Task: estimate the DFT-PBE result for cubic Cs2TlBiBr6 in Fm-3m, #225.
Answer: atomic volume 44.2 Å3/atom